Computed values

- the fifth transition state in the aqueous cleavage of the Si-N bond of SiF3-N(SiH3)2 (a cluster model of silicon nitride) by H2SO4, 3 further explicit waters, etchant at 1 mol/L, its parts already together, associative path; at this point: Si-N breaks: B3LYP-D4/C-PCM Si-N distance (bond to the leaving group) 2.884 Å, magnitude of the imaginary frequency 52 cm-1
- cubic aluminium antimonide, Al-site Zr (ZrAl): DD-RSH-CAM (remark: spin-orbit coupling matters here, and is left out; less sure for a partly filled d or f shell; this method missed its lab check) transition level above valence band (+1/0) 0.83 eV, transition level below conduction band (+1/0) 0.96 eV, transition level above valence band (0/-1) 1.30 eV, transition level below conduction band (0/-1) 0.50 eV
- an interstitial N2 molecule in amorphous In-Ga oxide (In:Ga = 1:5), mean over sites beside voids, Fermi level at the conduction band minimum, against N2 gas: HISS (remark: a learned potential made the glass; not checked against measurements; without dispersion) formation energy (charge 0) 1.24 eV
- amorphous gallium-zinc oxide (1:2 Ga:Zn), O atom (bonded to 3 Ga; 3.37 Å from the defect) at an O vacancy holding two H (charge +2; as one H on metal and a hydroxyl; the missing O was bonded to 1 Ga and 3 Zn; nearest metals Ga at 1.9 Å, Zn at 1.9 Å, Zn at 2.1 Å, Zn at 2.8 Å and Zn at 3.3 Å): r²SCAN (remark: not checked against measurements; a learned potential made the glass; without the cell's charged background, about 0.2 eV higher per unit of positive charge; with the core hole its sign may differ) initial-state O 1s binding-energy shift (relative to its element's mean in the defect-free film) -0.05 eV, initial-state O 1s binding-energy shift (relative to the same atom without the defect) -0.14 eV
- gas-phase dissociative electron attachment e⁻ + ZnHPh → ZnH⁻ + Ph: B2GP-PLYP-D3(BJ)//ωB97X-D3(BJ) (remark: not checked against measurements) thermochemical threshold energy at 0 K 2.85 eV
- gaseous RuF(CO)4, name: tetracarbonylfluororuthenium: ωB97X-D3(BJ) zero-point energy 0.949 eV
- wurtzite AlN (space group P63mc), Si on N's site, net spin 1 μB at charge +4 and 2 μB at charge +3: HSE06 (remark: it has rearranged away from the named sites; one charge is never the lowest (negative U); an unsure charge correction; one vibration describes it poorly; such barriers missed their lab check, and real ones can be far lower) Marcus capture barrier (electron capture at charge +4) 1.25 eV, classical capture barrier from the configuration-coordinate curves (hole capture at charge +3) 0.02 eV, Marcus capture barrier (hole capture at charge +3) 0.04 eV
- CH adlayer on the N-terminated ε-TaN(10-11) surface, 1.12 nm² of surface per periodic cell: optB88-vdW//rev-vdW-DF2 (remark: not checked against measurements; the surface itself rearranges) mean formation energy per adsorbate (11.6 per nm², against CH4(g) and H2(g)) 1.89 eV